Calculated properties

r2SCAN predicts that Ir2InB2 (I4/mmm, no. 139) has a net magnetic moment μ of 0.00 μB per atom.
band alignment in G0W0 (on r²SCAN's bands) gives Tl2ZrTe3 (001) (P2_1/m, no. 11) a G0W0 ionization potential of the most stable surface of 4.26 eV and an E_vac − E_CBM (G_0W_0) of 3.79 eV.